DFT results

Pb₃Lu₆O₂ in I4/mmm was studied in hybrid DFT (HSE06), where its enthalpy of formation equals -1.41 eV per atom. Within DFT (LDA), InAuBa₂O₄ in P4/mmm (remark: doubtful: it includes the strain energy of another functional's geometry) is found to have an enthalpy of formation of -2.10 eV per atom.